DFT results

| compound | space group | method | remark | result |
|---|---|---|---|---|
| K3VO2(SO4)2 | P21 | r²SCAN | signs depend on the cell's orientation | piezoelectric coefficient e14 -0.09 C/m2; piezoelectric coefficient e16 -0.12 C/m2; piezoelectric coefficient e21 -0.05 C/m2; piezoelectric coefficient e22 -0.15 C/m2; piezoelectric coefficient e23 -0.08 C/m2; piezoelectric coefficient e25 0.01 C/m2 |
| LAMOX | P1, triclinic | r²SCAN | signs depend on the cell's orientation | piezoelectric coefficient e31 0.92 C/m2; piezoelectric coefficient e32 0.33 C/m2; piezoelectric coefficient e33 2.16 C/m2; piezoelectric coefficient e34 0.50 C/m2; piezoelectric coefficient e35 0.43 C/m2; piezoelectric coefficient e36 -0.17 C/m2 |
| SrCu4TiO17P4 | P42_12, tetragonal | r2SCAN and HSE06 | signs depend on the cell's orientation | piezoelectric coefficient e14 0.21 C/m2 |
| SnP2Se3S3 | R3, rhombohedral | r2SCAN+rVV10 and r2SCAN | signs depend on the cell's orientation | piezoelectric coefficient e11 0.02 C/m2; piezoelectric coefficient e14 -0.07 C/m2; piezoelectric coefficient e15 0.01 C/m2; piezoelectric coefficient e22 -0.11 C/m2; piezoelectric coefficient e31 0.05 C/m2; piezoelectric coefficient e33 -0.07 C/m2 |
| HgAg4Ge2S7 | Cc, monoclinic | r²SCAN | signs depend on the cell's orientation | piezoelectric coefficient e31 0.23 C/m2; piezoelectric coefficient e32 -0.49 C/m2; piezoelectric coefficient e33 -0.15 C/m2; piezoelectric coefficient e35 0.51 C/m2 |
| Ti2ZrO6 | Cm, monoclinic | r²SCAN | signs depend on the cell's orientation | piezoelectric coefficient e11 0.43 C/m2; piezoelectric coefficient e12 0.48 C/m2; piezoelectric coefficient e13 0.33 C/m2; piezoelectric coefficient e15 0.96 C/m2; piezoelectric coefficient e24 2.93 C/m2; piezoelectric coefficient e26 1.29 C/m2 |
| Cu2BiLaO2S2 | P4mm, tetragonal | r²SCAN | signs depend on the cell's orientation | piezoelectric coefficient e15 -1.86 C/m2; piezoelectric coefficient e31 -0.41 C/m2; piezoelectric coefficient e33 -0.61 C/m2 |
| NiSrC2 | Amm2, orthorhombic | r²SCAN | signs depend on the cell's orientation | piezoelectric coefficient e15 -0.09 C/m2; piezoelectric coefficient e24 -0.12 C/m2; piezoelectric coefficient e31 0.36 C/m2; piezoelectric coefficient e32 0.66 C/m2; piezoelectric coefficient e33 -0.21 C/m2 |
| Ti2ScO5 | Cc, monoclinic | r2SCAN+U and HSE06 | signs depend on the cell's orientation | piezoelectric coefficient e11 -0.25 C/m2; piezoelectric coefficient e12 -0.27 C/m2; piezoelectric coefficient e13 0.07 C/m2; piezoelectric coefficient e15 -0.12 C/m2; piezoelectric coefficient e24 0.09 C/m2; piezoelectric coefficient e26 -0.43 C/m2 |
| TiFeBi2O6 | P1, triclinic | r2SCAN+U and HSE06 | signs depend on the cell's orientation | piezoelectric coefficient e21 1.29 C/m2; piezoelectric coefficient e22 -2.86 C/m2; piezoelectric coefficient e23 -0.13 C/m2; piezoelectric coefficient e24 1.61 C/m2; piezoelectric coefficient e25 -0.78 C/m2; piezoelectric coefficient e26 -0.07 C/m2 |
| Ta2LaSrO3N3 | P1, triclinic | r²SCAN | signs depend on the cell's orientation | piezoelectric coefficient e11 0.02 C/m2; piezoelectric coefficient e12 -0.91 C/m2; piezoelectric coefficient e13 -2.46 C/m2; piezoelectric coefficient e14 0.75 C/m2; piezoelectric coefficient e15 2.06 C/m2; piezoelectric coefficient e16 1.13 C/m2 |
| Rh3CuCa2O8 | Cm, monoclinic | PBEsol+U | signs depend on the cell's orientation | piezoelectric coefficient e11 0.12 C/m2; piezoelectric coefficient e12 0.26 C/m2; piezoelectric coefficient e13 -0.22 C/m2; piezoelectric coefficient e15 0.76 C/m2; piezoelectric coefficient e24 0.36 C/m2; piezoelectric coefficient e26 0.31 C/m2 |
| Al3CrO6 | Pc | r2SCAN+U and HSE06 | signs depend on the cell's orientation | piezoelectric coefficient e11 0.38 C/m2; piezoelectric coefficient e12 0.38 C/m2; piezoelectric coefficient e13 0.02 C/m2; piezoelectric coefficient e15 0.07 C/m2; piezoelectric coefficient e24 -0.05 C/m2; piezoelectric coefficient e26 0.32 C/m2 |
| WMgYNaO6 | P2_1, monoclinic | r²SCAN | signs depend on the cell's orientation | piezoelectric coefficient e14 -0.01 C/m2; piezoelectric coefficient e16 0.38 C/m2; piezoelectric coefficient e21 0.61 C/m2; piezoelectric coefficient e22 0.44 C/m2; piezoelectric coefficient e23 0.43 C/m2; piezoelectric coefficient e25 -0.16 C/m2 |
| Er3GaS6 | Cmc21 | r²SCAN | signs depend on the cell's orientation | piezoelectric coefficient e15 0.07 C/m2; piezoelectric coefficient e24 -0.01 C/m2; piezoelectric coefficient e31 -0.09 C/m2; piezoelectric coefficient e32 -0.20 C/m2; piezoelectric coefficient e33 0.14 C/m2 |
| GaMgAgTe3 | Cm, monoclinic | r2SCAN+rVV10 and r2SCAN | signs depend on the cell's orientation | piezoelectric coefficient e11 0.10 C/m2; piezoelectric coefficient e12 -0.06 C/m2; piezoelectric coefficient e13 -0.02 C/m2; piezoelectric coefficient e15 0.01 C/m2; piezoelectric coefficient e24 -0.03 C/m2; piezoelectric coefficient e26 -0.04 C/m2 |
| NbY3O7 | C222_1, orthorhombic | r²SCAN | signs depend on the cell's orientation | piezoelectric coefficient e14 -0.10 C/m2; piezoelectric coefficient e25 0.06 C/m2; piezoelectric coefficient e36 -0.61 C/m2 |
| sodium cobalt carbonophosphate | P2_1, monoclinic | r2SCAN+U and HSE06 | signs depend on the cell's orientation | piezoelectric coefficient e34 0.00 C/m2; piezoelectric coefficient e36 0.00 C/m2 |
| Y5Gd11O24 | C2, monoclinic | r2SCAN and HSE06 | signs depend on the cell's orientation | piezoelectric coefficient e14 0.00 C/m2; piezoelectric coefficient e16 0.01 C/m2; piezoelectric coefficient e21 0.01 C/m2; piezoelectric coefficient e22 0.02 C/m2; piezoelectric coefficient e23 0.02 C/m2; piezoelectric coefficient e25 0.00 C/m2 |
| InMnBi2O6 | P1, triclinic | r2SCAN+U and HSE06 | signs depend on the cell's orientation | piezoelectric coefficient e21 1.69 C/m2; piezoelectric coefficient e22 1.67 C/m2; piezoelectric coefficient e23 0.10 C/m2; piezoelectric coefficient e24 -0.04 C/m2; piezoelectric coefficient e25 -0.03 C/m2; piezoelectric coefficient e26 -0.38 C/m2 |
| lithium closo-decaborate | P6_422, hexagonal | r²SCAN | signs depend on the cell's orientation | piezoelectric coefficient e14 -0.03 C/m2 |
| AlSr2SbTe5 | Cmc2_1, orthorhombic | r2SCAN+rVV10 and r2SCAN | signs depend on the cell's orientation | piezoelectric coefficient e15 0.72 C/m2; piezoelectric coefficient e24 -0.04 C/m2; piezoelectric coefficient e31 0.23 C/m2; piezoelectric coefficient e32 0.66 C/m2; piezoelectric coefficient e33 -0.26 C/m2 |
| Se2S | P1 | r2SCAN+rVV10 and r2SCAN | signs depend on the cell's orientation | piezoelectric coefficient e11 -0.05 C/m2; piezoelectric coefficient e12 0.00 C/m2; piezoelectric coefficient e13 -0.02 C/m2; piezoelectric coefficient e14 0.03 C/m2; piezoelectric coefficient e15 0.00 C/m2; piezoelectric coefficient e16 -0.04 C/m2 |
| GaSiAsS | P3m1, trigonal | r2SCAN+rVV10 and r2SCAN | signs depend on the cell's orientation | piezoelectric coefficient e15 0.01 C/m2; piezoelectric coefficient e22 0.09 C/m2; piezoelectric coefficient e31 0.05 C/m2; piezoelectric coefficient e33 -0.05 C/m2 |
| MnZrF6·5H2O | C2 | r2SCAN+U+rVV10 and HSE06 | signs depend on the cell's orientation | piezoelectric coefficient e34 -0.11 C/m2; piezoelectric coefficient e36 -0.09 C/m2 |
| ordered AgAlTe0.5S1.5 | C2, monoclinic | r²SCAN | signs depend on the cell's orientation | piezoelectric coefficient e34 -0.17 C/m2; piezoelectric coefficient e36 -0.14 C/m2 |
| Re3Ba5O15Br | P6_3cm, hexagonal | r²SCAN | signs depend on the cell's orientation | piezoelectric coefficient e15 -0.24 C/m2; piezoelectric coefficient e31 0.05 C/m2; piezoelectric coefficient e33 -0.47 C/m2 |
| Al2InAs3 | Cc, monoclinic | r2SCAN+rVV10 and r2SCAN | signs depend on the cell's orientation | piezoelectric coefficient e31 0.01 C/m2; piezoelectric coefficient e32 0.03 C/m2; piezoelectric coefficient e33 -0.04 C/m2; piezoelectric coefficient e35 0.00 C/m2 |
| Y5La11O24 | C2, monoclinic | r²SCAN | signs depend on the cell's orientation | piezoelectric coefficient e34 0.07 C/m2; piezoelectric coefficient e36 -0.01 C/m2 |
| Ga2AlSb3 | I-4m2 | r2SCAN+rVV10 and r2SCAN | signs depend on the cell's orientation | piezoelectric coefficient e15 -0.17 C/m2; piezoelectric coefficient e31 -0.17 C/m2 |
| CaAu2F12 | C2 | r2SCAN+rVV10 and r2SCAN | signs depend on the cell's orientation | piezoelectric coefficient e34 -0.01 C/m2; piezoelectric coefficient e36 0.00 C/m2 |
| BaSnTeO6 | P312 | r²SCAN | signs depend on the cell's orientation | piezoelectric coefficient e14 -0.01 C/m2; piezoelectric coefficient e22 0.18 C/m2 |